{"formula": "ZrTiN₂ (1 1 0) surface", "sg": "P4/mmm", "case": "film thickness 6.7 Å", "xc": "rVV10", "density of states N(E) averaged over approximately EF ± 0.2 eV [states/eV per atom]": 0.473}
{"formula": "Hf₃TiCN₃ (1 1 0) surface", "sg": "P4mm", "case": "film thickness 4.5 Å", "xc": "r²SCAN+rVV10", "remark": "doubtful", "density of states N(E) averaged over approximately EF ± 0.2 eV [states/eV per atom]": 0.419}
{"formula": "MoPI", "sg": "P6₃mc", "case": "two-dimensional crystal, 1-layer", "xc": "r²SCAN+D3(BJ)", "remark": "doubtful", "density of states N(E) averaged over approximately EF ± 0.2 eV [states/eV per atom]": 1.115}
{"formula": "AuCuCd2Pb2", "sg": "F222", "case": "(110) surface, 4.8 Å film", "xc": "DFT-PBE", "remark": "doubtful", "density of states N(E) averaged over approximately EF ± 0.2 eV [states/eV per atom]": 0.444}
{"formula": "Nb3Au2", "sg": "I4/mmm", "case": "(001) surface, 7.6 Å film", "xc": "DFT (LDA)", "remark": "doubtful: the k-mesh, or the interpolation on it, may be too coarse", "density of states N(E) averaged over approximately EF ± 0.2 eV [states/eV per atom]": 1.002}
{"formula": "PbS", "case": "(001)-cut slab, approximately 12 Å thick, with Hg on the outermost Pb sites", "xc": "optB86b-vdW", "density of states N(E) averaged over approximately EF ± 0.2 eV [states/eV per atom]": 0.463}
{"formula": "NaTl", "case": "(001)-cut slab, approximately 8 Å thick, with Ag on the outermost Na sites", "xc": "DFT-PBEsol", "density of states N(E) averaged over approximately EF ± 0.2 eV [states/eV per atom]": 0.701}
{"formula": "Pd2SiGe", "sg": "Pmc21", "case": "(010) surface, 18.5 Å film", "xc": "DFT-PBEsol", "density of states N(E) averaged over approximately EF ± 0.2 eV [states/eV per atom]": 0.370}